* Ni34Mn3O40 (space group I4/mmm): r2SCAN+U free path beyond which half of the heat is carried at 300 K by the Boltzmann equation in r2SCAN+U 163.2 nm, share of the heat-carrying phonons' scattering that is by four-phonon collisions at 300 K by the Boltzmann equation in r2SCAN+U 3.5 %